Calculated properties

[r²SCAN+rVV10] AlSi2HS (space group P3m1) (remark: doubtful): hole mass (harmonic mean over directions) = 0.291 m_e
[HSE06] Al2GaNP2 (space group P3m1), +1% biaxial strain in the (0001) plane (remark: doubtful: the cell may not be fully relaxed): theoretical band gap = 0.9 eV
[HSE06] NbV2 (space group Fd-3m): volume = 15 Å³/atom
[r²SCAN] SbRh3 (space group Pm-3m), +2.4% biaxial strain in the (001) plane, other dimensions held: density of states within about 0.2 eV of the Fermi level = 0.496 states/eV per atom, mean Fermi velocity = 3.539 10⁵ m/s, energy relative to the unstrained cell = 25.71 meV/atom, mean in-plane stress, positive in tension = 10.62 GPa